Calculations on the vacancy in diamond cubic Si (Fd-3m) (charge +1, spin 1/2, about D2d symmetry, nucleus: Si with 4 Si at 2.35 to 2.37 Å, 5.96 Å from the atom with the most spin, mean of 8 alike) with DFT-HSE06 (remark: the ground state is unsure; may not be the lowest state of this charge; not fully relaxed; not the lowest state that a search found; rough, as it's sensitive to the k-mesh; the isotropic part lacks core polarization) yield an A$_{iso}$(²⁹Si) of -3.57 MHz and a ²⁹Si anisotropic HFCC A$_{aniso}$ (A∥ = A$_{iso}$ + 2A_aniso) of -0.98 MHz.